DFT results

According to HSE, LaZnGa (space group Imma, no. 74) (remark: doubtful: it includes the strain energy of another functional's geometry) has an energy relative to the Imm2 structure of 76.49 meV/atom. According to MACE-MPA-0 (machine-learned potential), Hg7Ag2 (space group P-31m, no. 162) (on the lattice of Au7Ag2) has an elastic constant C44 of 17.11 GPa, a Poisson's ratio (Hill average) of 0.434, a longitudinal speed of sound in a polycrystal of 3.453 km/s, a transverse speed of sound in a polycrystal of 1.177 km/s and an elastic Debye temperature of 151.9 K. At the r²SCAN level, V2PdAuS4 (space group P312, no. 149) (+1% uniaxial strain along [0001], other dimensions held) shows a mean distance to the nearest neighbour of 2.333 Å, a shortest distance from V to its first shell of neighbours of 2.333 Å and a longest distance from V to its first shell of neighbours of 2.348 Å. At the HSEsol level, Ta5VCr2 (space group I4/mmm) (+4.5% biaxial strain in the (110) plane) shows a theoretical band gap of 0.0 eV. At the rMS-RPBEl level, zinc monoselenide (space group P6_3/mmc, no. 194) (remark: doubtful: it includes the strain energy of another functional's geometry) shows an energy relative to the R-3m structure of 241.6 meV/atom. According to HSE, ε-tantalum(III) nitride (space group P-62m, no. 189) has a density of states within about 0.2 eV of the Fermi level of 0.065 states/eV per atom. At the GGA-PBEsol level, MnPd11 (space group Immm) (-0.8% biaxial strain in the (001) plane) (remark: not the ground state) shows a lattice constant a of 3.834 Å, a lattice constant b of 7.684 Å, a lattice constant c of 11.73 Å, a density of 11.78 g/cm³, a mean distance to the nearest neighbour of 2.699 Å and a shortest distance from Pd to its first shell of neighbours of 2.679 Å. At the r²SCAN level, FePtO4 (space group Imm2, no. 44) (remark: without LO-TO splitting) shows a highest zone-center phonon of 830 cm-1. At the WC level, PtAu (space group Pm-3m, no. 221) shows a density of states within about 0.2 eV of the Fermi level of 0.794 states/eV per atom and a mean Fermi velocity of 4.290 10⁵ m/s. At the BEEF-vdW level, Pd3CuO (space group Pm-3m, no. 221) (remark: without LO-TO splitting) shows a highest zone-center phonon of 512 cm-1. At the GGA-PBEsol level, NaCu2LaP2 (space group P-3m1, no. 164) shows a density of states within about 0.2 eV of the Fermi level of 0.136 states/eV per atom. At the HSE level, ScBiIn2O6 (space group P-6m2) shows a formation energy of -1.9 eV/atom. At the r²SCAN level, SrZn2O3 (space group Immm, no. 71) shows a volume of 12 Å³/atom. According to HSE, CoPt6Ni (space group P4/mmm, no. 123) (remark: doubtful: it includes the strain energy of another functional's geometry) has a formation energy of -0.3 eV/atom. At the DFT-LDA level, IrPtCo6Si4 (space group Pm, no. 6) (+1% biaxial strain in the (001) plane) shows a magnetic moment of 0.2 μB/atom. At the HSE level, caesium hexafluoroaluminate (space group I4/m, no. 87) (remark: doubtful) shows a hole mass (harmonic mean over directions) of 7.314 m_e.